CaV2O6 (space group C2/m, No. 12) | r2SCAN+U, of the electrons alone, at long wavelengths | linear birefringence: 0.234 | optical index n: 1.931
NiB4O7 (space group Ama2), (100) surface | r2SCAN+U | VBM depth below vacuum: 8.1 eV
V2CH2 (space group P-3m1, No. 164) | GGA-PBEsol | formation enthalpy: -0.5 eV/atom
Te2Se (space group C2, No. 5) | r2SCAN+rVV10 | average volume per atom: 31 Å³ per atom
Zr2RhIr3Zn2 (space group Pn-3m, No. 224) | r2SCAN, with independent particles | thin-film extinction coefficient (k) at λ = 365 nm: 2.41 | real part of the film's complex refractive index at 365 nm: 3.49
CrMoO3 (space group R-3) | r2SCAN+U | net spin moment: 0.0 μ_B/atom
BaOs4B4 (space group P42/n, No. 86) | BEEF-vdW | net spin moment: 0.0 μ_B/atom
ScBr3 (space group P63/mcm, No. 193), temperature: 300 | Boltzmann equation in r2SCAN+rVV10 | isotropically averaged lattice contribution to the thermal conductivity at 300 K (vdW-corrected r2SCAN): 2.9 W m⁻¹ K⁻¹ | minimum over directions of the lattice thermal conductivity κl at 300 K from r2SCAN Boltzmann transport: 0.45 W m⁻¹ K⁻¹ | lattice thermal conductivity anisotropy ratio κ_max/κ_min at 300 K (BTE, r2SCAN): 17.46 | mean phonon Γ/ω at 300 K (r2SCAN BTE): 4.98 % | off-diagonal fraction κOD/κL at 300 K (BTE, r2SCAN): 4.00 %
LuZr2NbO8 (space group C2) | r2SCAN meta-GGA | modulus of rigidity: 32 GPa | modulus of elasticity in tension: 91 GPa
CoSb2-type IrN2 | r2SCAN meta-GGA | average volume per atom: 9 Å³ per atom
La3MnO7 (space group Cmcm) | r2SCAN meta-GGA | theoretical density: 6.35 g/cm3 | energy relative to competing phases: 86 meV per atom | E_coh per atom: 6.24 eV/atom | electronic density of states at the Fermi level N(EF): 0.36 per eV per atom
SrSn2P2 (space group R-3m, No. 166) | r2SCAN+rVV10 | net spin moment: 0.0 μ_B/atom
(2-1-11)-oriented ZrNb8 surface (space group P-31m, No. 162) | r2SCAN meta-GGA | E_surf: 2.1 J/m²
MgZnTeSe (space group R3m) | DD-r2SCANH with spin-orbit coupling | calculated bandgap: 2.8 eV
Y2W3O12 (space group Pba2) | r2SCAN meta-GGA | formation enthalpy: -2.8 eV/atom [lab value: Y2W3O12 (Pbcn): formation enthalpy -4740 kJ/mol]
HfSn3O8 (space group P2/m), bands: hse06, direction: fastest, kelvin: 300, field: 300, length: 50 | ensemble Monte Carlo (on r2SCAN's valleys corrected by HSE06) | electron peak velocity v_peak: 2.54 10⁷ cm/s | field required for 90% of maximum electron velocity: 330 kV/cm | threshold field Eth for peak electron velocity: 460 kV/cm | electron drift velocity reduction from E_peak to 2E_peak: 31 % | electron drift velocity vd at E = 300 kV/cm: 2.17 10⁷ cm/s | average electron energy at 300 kV/cm: 0.163 eV
Hf3SiO8 (space group I-42m) | r2SCAN meta-GGA | high-frequency dielectric constant: 4.35 | lowest optical phonon frequency: 88 1/cm | wavenumber of the highest vibrational mode at the Brillouin zone center with TO–LO splitting: 929 1/cm | largest principal refractive index: 2.11 | largest principal component of the Born dynamical charge on hafnium: 5.95 e
DyTaB4 (space group P6/mmm, No. 191) | r2SCAN meta-GGA | bulk modulus B: 236 GPa
AuRhS2 (space group R-3m, No. 166), temperature: 300 | Boltzmann equation in PET-MAD, on a structure that the potential relaxed and DFT didn't | MLIP-BTE ⟨κ_lat⟩ at 300 K: 28.87 W m⁻¹ K⁻¹ | largest eigenvalue of the κl tensor at 300 K (MLIP + BTE): 36.46 W m⁻¹ K⁻¹ | lattice contribution to the thermal conductivity at 300 K, minimized over direction (Boltzmann equation, ML interatomic potential): 25.08 W m⁻¹ K⁻¹ | κph anisotropy ratio (max/min, 300 K, MLFF + BTE): 1.45 | mean phonon thermal conductivity κph at 300 K for isotopically pure material (Boltzmann transport, machine-learned force field): 28.97 W m⁻¹ K⁻¹ | average phonon linewidth as a percentage of frequency at 300 K from a BTE calculation with a machine learning potential (MLP): 0.70 %
HgBe3Te4 (space group I-42m, No. 121) | HSEsol (remark: without LO-TO splitting) | ω_max(Γ): 511 1/cm
CuAuWTe4 (space group P-42c, No. 112), temperature: 300 | Boltzmann equation in PET-MAD, on a structure that the potential relaxed and DFT didn't | MLIP-BTE ⟨κ_lat⟩ at 300 K: 1.28 W m⁻¹ K⁻¹ | largest eigenvalue of the κl tensor at 300 K (MLIP + BTE): 1.73 W m⁻¹ K⁻¹ | lattice contribution to the thermal conductivity at 300 K, minimized over direction (Boltzmann equation, ML interatomic potential): 1.06 W m⁻¹ K⁻¹ | κph anisotropy ratio (max/min, 300 K, MLFF + BTE): 1.64 | mean phonon thermal conductivity κph at 300 K for isotopically pure material (Boltzmann transport, machine-learned force field): 1.29 W m⁻¹ K⁻¹ | average phonon linewidth as a percentage of frequency at 300 K from a BTE calculation with a machine learning potential (MLP): 2.73 %
ordered In0.5Al0.5P (space group I-42d, No. 122), bands: hse06, direction: fastest, kelvin: 300, field: 100, length: 50 | ensemble Monte Carlo (on r2SCAN's valleys corrected by HSE06) | electron peak velocity v_peak: 1.19 10⁷ cm/s | field required for 90% of maximum electron velocity: 35 kV/cm | electron drift velocity reduction from E_peak to 2E_peak: 9 % | electron drift velocity vd at E = 100 kV/cm: 1.14 10⁷ cm/s | average electron energy at 100 kV/cm: 0.228 eV | transient electron drift velocity averaged over the initial 50 nm at 100 kV/cm: 1.43 10⁷ cm/s
LiSbSe2 (space group Fd-3m, No. 227) | r2SCAN meta-GGA | average volume per atom: 23 Å³ per atom
TiNiB (space group Cmcm) | r2SCAN meta-GGA | direction-averaged CLTE at 300 K (full QHA with r2SCAN): 8.4 ppm/K | percentage of the positive CTE contribution offset by negative-Grüneisen modes at 300 K (r2SCAN): 0.00 %